Simulation summary

At the r²SCAN level, HfZrC in P3m1 shows a formation energy of -0.75 eV/atom.

At the HSE06 level, Cu6Tl2Se3S in Cm shows a formation energy of -0.32 eV/atom.

According to PET-OMat-S (machine-learned potential), In2Al2As3Bi in Pmm2 has a formation energy of -0.21 eV/atom.

At the SevenNet-l3i5 (machine-learned potential) level, Pt3ZnTi8 in C2/m shows a formation energy of -0.63 eV/atom.

According to SCAN+rVV10, Sn2AuSb in R-3m has a formation energy of -0.09 eV/atom.

At the r2SCAN+SOC level, NbHf2C3 in P-3m1 shows a formation energy of -1.01 eV/atom.

At the HSE06 level, Al2B2SbAs3 in Cm shows a formation energy of -0.01 eV/atom.

According to SevenNet-0 (machine-learned potential), AuAgY2Sr2Se2Te4 in Amm2 has a formation energy of -1.33 eV/atom.

At the PET-OMat-S (machine-learned potential) level, Mg3Pd2AuGa3 in P-62m shows a formation energy of -0.52 eV/atom.

According to WC, Ti3O in Cmmm (remark: doubtful: it includes the strain energy of another functional's geometry) has a formation energy of -1.50 eV/atom.

At the PBEsol level, Ir2SrO6 in P-31m shows a formation energy of -1.33 eV/atom.

At the MACE-MPA-0 (machine-learned potential) level, HfZrSbN in P-6m2 shows a formation energy of -1.08 eV/atom.

According to rVV10, AuCN (gold monocyanide) in P6mm has a formation energy of 0.28 eV/atom.

According to r²SCAN, Cd3Hg2S5 in R3m has a formation energy of -0.58 eV/atom.

At the LDA level, InLu3Mg2 in P-3m1 shows a formation energy of -0.20 eV/atom.

At the r²SCAN level, SnTiHf in I4mm shows a formation energy of -0.32 eV/atom.

According to rMS-RPBEl, Al8P3As4Sb in Pm has a formation energy of -0.51 eV/atom.

At the OFR2 level, SnZnAuRu in F-43m shows a formation energy of 0.12 eV/atom.

According to HSE06, SnPbMg2Se4 in Pmm2 has a formation energy of -0.90 eV/atom.

According to PBEsol, Ir3CoGe4 in Pm has a formation energy of -0.31 eV/atom.

At the r²SCAN level, Ag4Li4Se3S in Cm shows a formation energy of -0.77 eV/atom.

At the PBEsol level, BaSr3Cd4In4 in Pm shows a formation energy of -0.44 eV/atom.

At the WC level, Sn2SSe in C2/m (remark: doubtful: it includes the strain energy of another functional's geometry) shows a formation energy of -0.45 eV/atom.

At the RPA@r2SCAN level, AlGa3N2As2 in P3m1 shows a formation energy of -0.29 eV/atom.

According to PBEsol+D3(BJ), Cd4SSeTe2 in P-42m (remark: doubtful: it includes the strain energy of another functional's geometry) has a formation energy of -0.38 eV/atom.

According to PBEsol, ZrTiNb2Si2 in P4mm has a formation energy of -0.68 eV/atom.

According to OFR2, ZnInScSe3 in Cmcm has a formation energy of -1.06 eV/atom.

According to LAK, NbPd4 in I4/m (remark: doubtful: it includes the strain energy of another functional's geometry) has a formation energy of -0.24 eV/atom.

At the r²SCAN level, Pd4GeSi in P4mm shows a formation energy of -0.55 eV/atom.

According to MACE-MPA-0 (machine-learned potential), TaLaSr2O6 in C2/m has a formation energy of -3.26 eV/atom.

According to MS-PBEl, AlIn3P2Sb2 in P3m1 has a formation energy of -0.16 eV/atom.

At the r²SCAN level, GaCoGe in F-43m shows a formation energy of -0.09 eV/atom.